DFT results

We ran CCSD(T)//PBE0-D3(BJ) on the gas-phase reaction Ca(dmap)2 → Ca(dmap) + dmap (dmap: 1-dimethylamino-2-propoxo) (remark: not checked against measurements) and found that its bond dissociation enthalpy at 298 K is 477.2 kJ/mol.